Calculated properties

HSEsol predicts that AgAl31Sn16Te16 (P2) has a calculated band gap in the presence of spin-orbit coupling of 0.63 eV, a ρ_calc of 4.30 g/cc and an energy above the convex hull of competing phases of 88 meV per atom.